| compound | case | method | remark | result |
|---|---|---|---|---|
| elementary step Al(C₂H₅)₃Cl(ads) + Cu(ads) → Al(C₂H₅)₂Cl(ads) + Cu(C₂H₅)(ads) on θ-CuAl₂(001) with Al termination | - | harmonic transition-state theory on RPBE//rev-vdW-DF2 | the path may rise further; only an estimate, as no saddle converged | 300 °C reverse rate constant per site at unit coverages, log10(k/s⁻¹) 4.0 |
| porous organosilicate glass (SiCOH) with a CH3:Si ratio of 2:3 (Si₂₇C₁₈O₄₅H₅₄ model) | reaction Si-CH3 + H2O → Si-OH + CH4 of one molecule with one Si-CH3 bond, mean of representative bonds, n = 3 | PBE0-D3(BJ) on r2SCAN+rVV10 geometries | barely checked against measurements; the glass is a bond-switching model; probably about 0.2 eV too low, to judge by coupled cluster on molecules | relative TS energy ΔE_TS (w.r.t. the gas-phase reactant and guest-free glass) 1.97 eV; activation energy relative to the molecule's lowest-energy state next to the bond 2.29 eV |